Calculated properties

With r2SCAN0, we obtain for a P_N center in cubic VRbN₂ in Fd-3m, cubic (1 out of 16) a theoretical widest gap near the Fermi level of 1.672 eV and a theoretical gap between filled and empty levels of 1.672 eV.

With HSE06, we obtain for a Ge_Ga center (site 1 of 3) in orthorhombic Ga₄AuPt₃Sr₂ in C222, orthorhombic (1 out of 12) a density of states within about 0.4 eV of the Fermi level of 0.376 states/eV per atom.

With HSE06, we obtain for the (11-20) surface of HgSbAs in P3m1 (9.9 Å film) a theoretical smallest direct gap of 0.748 eV.

Calculations on La3Pd in Pnma with SevenNet-l3i5 (machine-learned potential) yield a bulk modulus of 33 GPa.

Calculations on the (11-20) facet of rhombohedral Ni₅PtCo in R3m, rhombohedral (5.1 Å thick) with PBEsol yield a magnetic moment of 0.80 μB per atom.

Calculations on a Vac_Si⁰ center (site 1 of 3) in tetragonal Pt₃CoCa₂Si₄ in P-4m2, tetragonal (relative to the pure elements, supercell of 30 atoms) with r2SCAN yield a formation energy of 1.30 eV.

With HSE06, we obtain for the (010) facet of monoclinic SnZn₂As₃ in Cc, monoclinic (12.2 Å thick) a density of states within about 0.2 eV of the Fermi level of 0.324 states/eV per atom.

With PBEsol, we obtain for a Laᵢ⁰ center in orthorhombic CuLa₃O₆ in Cmc2₁, orthorhombic (40-atom host supercell) a largest spin moment on one atom of 0.745 μB.

With PET-OMat-S (machine-learned potential), we obtain for Rb2IrClBr5 in I4mm a volume of 33.3 Å³ per atom.

With PBEsol, we obtain for a (010) slab of Co₃RbO₆ (approximately 13 Å thick, indexed in the ordered unit cell, with Rh on the outermost Co sites) a work function of 4.71 eV.

With HSE06, we obtain for monoclinic Be₂Ge₂PSb₃ in C2, monoclinic a hole mass (harmonic mean over directions) of 0.167 m_e.

Calculations on Zr substituting for Ta (next to 4 Ge and 1 Si) in Ta2V2GeSi in P4mm (1 in 8) with mBEEF yield a density of states within about 0.4 eV of the Fermi level of 0.498 states/eV per atom.

Calculations on the (100) facet of tetragonal ordered Mg₀.₂₅Zn₀.₇₅O in I4/mmm, tetragonal (4.3 Å thick) with PBEsol+D3(BJ) yield an electron affinity of 3.41 eV.

Calculations on Rb substituting for K in KNbO3 in Amm2 (1 in 6) with LC-ωPBE yield a theoretical widest gap near the Fermi level of 8.802 eV and a theoretical gap between filled and empty levels of 8.802 eV.

Calculations on rhombohedral LaBiO₃ in R3c, rhombohedral with MS-B86bl (remark: doubtful: it includes the strain energy of another functional's geometry) yield a formation energy of -2.18 eV per atom.

Calculations on a C_N center (site 1 of 4) in monoclinic Al₄In₃ScN₈ in C2, monoclinic (1 out of 16) with PBEsol yield a net spin moment of the cell of 1 μB and a largest spin moment on one atom of 0.345 μB.

Calculations on TaAlB in C2/c with PBEsol yield a density of states within about 0.4 eV of the Fermi level of 0.363 states/eV per atom.

Calculations on a N_O center in ilmenite-type TiNiO₃ (1 out of 24) with r2SCAN (remark: not the ground state) yield a net spin moment of the cell of 15 μB and a largest spin moment on one atom of 1.654 μB.

With r2SCAN, we obtain for triclinic Al₄Mo₂Nb₃Ti in P1, triclinic a density of states within about 0.4 eV of the Fermi level of 0.681 states/eV per atom and an energy of mixing from Ti2MoAl2 and Nb2MoAl2 in the C2/m structure of 0.447 meV/atom.

Calculations on the (100) surface of BaAgSn in P4/nmm (7.3 Å film) with PBEsol+SOC yield a surface energy of 0.66 J/m².

With r2SCAN+rVV10, we obtain for the (001) facet of orthorhombic NiLaGe₂ in Pnma, orthorhombic (5.2 Å thick) a theoretical band gap of 0.00 eV.

Calculations on the (100) facet of tetragonal RhZrMg in P4/nmm, tetragonal (6.5 Å thick) with HSE06 yield a theoretical band gap of 0.00 eV.

With HSEsol, we obtain for the (100) facet of orthorhombic CoRuTi₂Si₂ in Pmn2₁, orthorhombic (5.7 Å thick) a theoretical band gap of 0.00 eV.

With r2SCAN, we obtain for the (010) facet of orthorhombic NiTaP in Pnma, orthorhombic (5.3 Å thick) a mean distance to the nearest neighbour of 2.329 Å, a distance between the film's outermost nuclei of 3.836 Å and a shortest distance between two atoms of 2.214 Å.